{"formula": "Y substituting for Al at the (10-14) twin boundary in corundum Al2O3", "case": "charge 0, one solute atom per 0.67 nm²", "xc": "r2SCAN meta-GGA", "remark": "not checked against measurements", "energy of the solute at its most stable segregation site minus that on a substitutional site in bulk Al2O3 [eV]": -2.16}